| compound | system | functional | remark | result |
|---|---|---|---|---|
| BaZrO3 perovskite with 2 Al on Zr sites and 1 oxygen vacancy per 8 f.u. | lowest-energy configuration found, zero stress, space group Amm2 | r2SCAN+rVV10 | not checked against measurements; its symmetry isn't settled | ⟨Ba–X⟩ bond length 2.921 Å; minimum Ba bond distance d_min 2.853 Å; effective coordination number of Ba 11.4; maximum atomic displacement of Ba relative to its ideal position 0.05 Å; ⟨Zr–X⟩ bond length 2.088 Å; minimum Zr bond distance d_min 2.042 Å |
| P42/nmc tetragonal ZrO2 containing 6.25% barium and 6.25% tungsten on the metal sites | no applied stress, one SQS realization with cell contents Zr28Ba2W2O64 | r2SCAN+rVV10 | the tetragonal cell is distorted, and is tetragonal only on average | mean interatomic distance from Ba to its bonded neighbors 2.559 Å |
| (In, F) co-substituted perovskite BaZrO3 (1 In on Zr sites and 1 F on O sites per 8 formula units) | most stable of the arrangements considered, mechanically free, symmetry Pm | r2SCAN+rVV10 | not checked against measurements; its symmetry isn't settled | ⟨Ba–X⟩ bond length 2.953 Å; minimum Ba bond distance d_min 2.820 Å; effective coordination number of Ba 11.6; maximum atomic displacement of Ba relative to its ideal position 0.05 Å; ⟨Zr–X⟩ bond length 2.096 Å; minimum Zr bond distance d_min 1.951 Å |